DFT results

MgCa₂N₂ (C2/m, No. 12), (001) biaxial strain, ε = -1% by r2SCANh => calculated energy band gap 1.21 eV
Sr₄As₂N (I4/mmm, No. 139) by mTASK => calculated energy band gap 0.00 eV
Ag₂Mg₂Ca (I4/mmm, No. 139), +2% biaxial strain parallel to (100), zero out-of-plane strain by r²SCAN => calculated energy band gap 0.00 eV
ScLu₂Li₃Te₆ (P3̄1m, No. 162) by DD-RSH-CAM => calculated energy band gap 1.69 eV
ZnRu₂V (Fm3̄m, No. 225), under an applied pressure of 10 GPa by r²SCAN => calculated energy band gap 0.00 eV
InPdSc (Cmcm, No. 63) by HSE12 => calculated energy band gap 0.00 eV
AlIn₃As₃Sb (Pmm2, No. 25), under an applied pressure of 0.5 GPa by HSE06 => calculated energy band gap 0.53 eV
α-cristobalite SiO2 (P41212) by M05-2X => calculated energy band gap 10.54 eV; vs experiment: SiO2 (amorphous, fused silica): band gap 9.0 eV (298 K)
L10 PtV, (100) biaxial strain, ε = +3% by HSE12s => calculated energy band gap 0.00 eV
Ti₂C (Cmcm, No. 63), cell parameters taken from Ti₂O by HSE06 => calculated energy band gap 0.00 eV
TlRbGeCl₅Br (Imm2, No. 44) by B3PW91 => calculated energy band gap 3.37 eV
Sc₂PbGeO₆ (R3, No. 146) by HISS => calculated energy band gap 4.06 eV
ZnCdMgS₃ (Imm2, No. 44) by PBEsol => calculated energy band gap 1.90 eV
Bi₂Cs₂O₅ (P1, No. 1), -2.25% axial strain in the [100] direction by AM05 => calculated energy band gap 1.47 eV
Cs2Ag2SeTe (P-6m2), on the lattice of Rb2Ag2SeTe by r²SCAN => calculated energy band gap 0.64 eV
In3GaAlN5 (R3m) by GW (G0W0@r2SCAN) => calculated energy band gap 0.82 eV
Ca2CuZn6 (P-3m1) by r²SCAN => calculated energy band gap 0.00 eV
LaH₂Br (R3̄m, No. 166) by LDA => calculated energy band gap 2.08 eV
Sr2SbSnBi (P21/m) by HISS => calculated energy band gap 0.18 eV
NbV₄Si₄ (I4/m, No. 87) by r²SCAN => calculated energy band gap 0.00 eV
MgO (P6₃mc, No. 186), cell parameters taken from ZnO by LDA+U => calculated energy band gap 4.45 eV; vs experiment: unstrained MgO (Fm-3m): band gap 7.7 eV (direct, optical)
Sn₂TaZrS₄Se₄ (C2/m, No. 12) by HSE06 => calculated energy band gap 0.00 eV
SiSn (P6̄m2, No. 187), under an applied pressure of 1 GPa by PBEsol (remark: doubtful: the gap is so narrow that the bands may be crossed or inverted) => calculated energy band gap 0.10 eV
AgCaSbO₄ (I4̄, No. 82), cell parameters taken from CaAgAsO₄ by HSE06 => calculated energy band gap 2.52 eV
Sn₂HfS₃Se₃ (P3m1, No. 156) by HSE06+D3(BJ) => calculated energy band gap 1.29 eV
Ta₄ON (I4̄m2, No. 119) by HSE06 => calculated energy band gap 0.00 eV
D022 Al₃Ta, under +1.5% shear between [100] and [001] by HSE06 => calculated energy band gap 0.00 eV; vs experiment: unstrained Al3Ta (I4/mmm): band gap 0 eV (metallic, no gap)
BiLaO₂Se (I4mm, No. 107) by PBEsol => calculated energy band gap 1.48 eV
NbSc₂NaO₆ (R3, No. 146) by HSE06 => calculated energy band gap 5.39 eV
InAgTe₂O₈ (C2/m, No. 12) by HSE06 => calculated energy band gap 1.95 eV
TaCu₃S₃Te (R3m, No. 160) by N12-SX => calculated energy band gap 2.53 eV
ZrSc₂CaO₆ (R3̄, No. 148) by HSE06 => calculated energy band gap 5.92 eV